crystal  space group  system  method  DOS near EF (about ±0.2 eV) [states/eV per atom]
Pt2InAs  #31  (100)-oriented surface, 7.4 Å slab  GGA-PBE  0.380